r2SCAN+rVV10 predicts that Ta2Mo in #139 has a volumetric mass density of 14.94 g cm⁻³, a formation energy with respect to competing phases of -2 meV atom⁻¹, a cohesion energy of 7.72 eV per atom and a DOS(EF) of 0.91 per eV per atom.

ensemble Monte Carlo (on r2SCAN's valleys corrected by HSE06, with an input set by hand) predicts that cristobalite-like GeSe2 in I-42d (bands: hse06, direction: fastest, kelvin: 300, field: 20, length: 50, deformation: 0.5) (remark: with an input chosen by hand) has a peak electron drift velocity of 0.62 10⁷ cm/s, an applied field needed to bring electrons to 90% of their highest drift velocity of 85 kV/cm, an electric field at peak electron drift velocity of 120 kV/cm, a drop in electron drift velocity from its peak to its value at twice the peak field of 23 %, an electron drift velocity at 20 kV/cm of 0.162 10⁷ cm/s and an average electron energy at 20 kV/cm of 0.043 eV.

r2SCAN+rVV10 gives Mg2SnGeAs4 in I-4 a volumetric mass density of 4.33 g cm⁻³, a formation energy with respect to competing phases of 10 meV atom⁻¹ and a cohesion energy of 3.29 eV per atom.

r2SCAN+U gives Gd7Ti8O26 in #1 a volumetric mass density of 5.90 g cm⁻³ and a formation energy with respect to competing phases of 74 meV atom⁻¹.

Boltzmann equation in the hybrid HSE06 predicts that RuAs4 in #12 (temperature: 300) has an orientationally averaged κph at T = 300 K from the BTE with HSE06 force constants of 32.12 W/(m·K), a lattice thermal conductivity along the least conductive direction at 300 K (BTE, HSE06) of 23.64 W/(m·K), a ratio of κL along the most conductive direction to that along the least conductive at 300 K (Boltzmann transport, HSE06) of 1.70, a mean ratio of phonon linewidth to phonon frequency at 300 K from the Boltzmann equation with HSE06 force constants of 0.23 % and a κC/(κP + κC) at 300 K (phonon BTE, HSE06) of 0.14 %.

DFT (PBEsol) gives ZnTi2VN2 in #194 a line resistivity at 8 nm linewidth and 300 K (square cross-section) of 92.8 μΩ-cm.

Boltzmann equation in the hybrid HSE06 predicts that Al2Ge2O7 in #15 (temperature: 300) has an orientationally averaged κph at T = 300 K from the BTE with HSE06 force constants of 12.92 W/(m·K), a lattice thermal conductivity along the least conductive direction at 300 K (BTE, HSE06) of 12.29 W/(m·K), a ratio of κL along the most conductive direction to that along the least conductive at 300 K (Boltzmann transport, HSE06) of 1.08, a mean ratio of phonon linewidth to phonon frequency at 300 K from the Boltzmann equation with HSE06 force constants of 1.22 % and a κC/(κP + κC) at 300 K (phonon BTE, HSE06) of 4.31 %.

DFT (r2SCAN) predicts that BaLuCuS3 in #63 has a calculated electronic band gap of 1.4 eV.

DFT (r2SCAN) predicts that the (10-17) surface of Zn2ScSbO6 in R3 has an E_surf of 1.5 J/m^2.

r2SCAN+rVV10 gives AgGa5Te8 in #111 a r2SCAN Boltzmann-transport lattice thermal conductivity κl along the best-conducting direction at 300 K of 3.43 W/(m·K).

DFT (r2SCAN) predicts that a (1 0 1)-oriented surface of ordered Ba0.5Sr0.5TiO3 in #123 has an E_surf of 1.2 J/m^2.

r2SCAN+rVV10 gives ZnGaSnSb3 in #20 an E_form of -0.1 eV per atom.